{"formula": "V10CuAu", "sg": "C2/m", "xc": "r²SCAN", "shortest distance from Au to its first shell of neighbours [Å]": 2.653, "longest distance from Au to its first shell of neighbours [Å]": 3.032}
{"formula": "AuAl", "sg": "P21/m", "xc": "r²SCAN", "shortest distance from Au to its first shell of neighbours [Å]": 2.590, "longest distance from Au to its first shell of neighbours [Å]": 3.333}